{"formula": "PtLi3", "sg": "#47", "xc": "MACE-MPA-0 (machine-learned potential)", "V/N [A^3/atom]": 14.9}